DFT results

1. monoclinic PdNi5Al6 (space group C2/m, No. 12): BLYP average DOS within approximately ±0.4 eV of the Fermi level 0.394 states/eV per atom
2. rhombohedral CoNiGe4 (space group R-3m, No. 166), neutral antisite Ge on the Co sublattice, 24-atom cell: optB88-vdW average DOS within approximately ±0.4 eV of the Fermi level 0.382 states/eV per atom
3. hexagonal TiMo3N4 (space group P63/mmc, No. 194): r2SCAN meta-GGA average DOS within approximately ±0.4 eV of the Fermi level 0.445 states/eV per atom
4. monoclinic Ta3AlSi2C5 (space group Cm, No. 8): DFT (PBE) average DOS within approximately ±0.4 eV of the Fermi level 0.175 states/eV per atom
5. Hf2CSi (space group Pmn21), Sb substituting for Si, 1 in 8: DFT (PBEsol) average DOS within approximately ±0.4 eV of the Fermi level 0.467 states/eV per atom
6. orthorhombic TiV2MoSi8 (space group Pmm2, No. 25): WC average DOS within approximately ±0.4 eV of the Fermi level 0.513 states/eV per atom
7. hexagonal TaNb2N3 (space group P-6m2, No. 187), neutral interstitial C, 24-atom cell: DFT (PBEsol) average DOS within approximately ±0.4 eV of the Fermi level 0.207 states/eV per atom
8. PdNi (space group R-3m), In substituting for Pd, 12.5% In: DFT (PBEsol) average DOS within approximately ±0.4 eV of the Fermi level 1.356 states/eV per atom, spin polarization ratio near the Fermi energy -54.82 %, maximum site-projected spin moment 0.708 μ_B
9. face-centered cubic Pt: DFT (PBEsol) (remark: doubtful) average DOS within approximately ±0.4 eV of the Fermi level 1.568 states/eV per atom
10. rhombohedral Mg5Au (space group R32, No. 155), neutral Mg vacancy (next to 2 Au and 10 Mg), 24-atom cell: r2SCAN meta-GGA average DOS within approximately ±0.4 eV of the Fermi level 0.341 states/eV per atom
11. α-CTa2 (space group P-3m1, No. 164), neutral C vacancy, 27-atom cell: r2SCAN meta-GGA average DOS within approximately ±0.4 eV of the Fermi level 0.420 states/eV per atom
12. Nb3MoCrN5 (space group P3m1), S substituting for N (site 3 of 5), 20% S: DFT (PBEsol) average DOS within approximately ±0.4 eV of the Fermi level 0.563 states/eV per atom